Simulation summary

Task: estimate the RPBE result for chlorine at a Σ7 (321)[-111] symmetrical tilt grain boundary in face-centered cubic iridium (1.21 at/nm² of solute) (remark: the same calculation in r2SCAN missed its lab check).
Answer: lowest segregation energy E_seg,min with respect to the most stable solute site in bulk Ir (negative if bound) -2.05 eV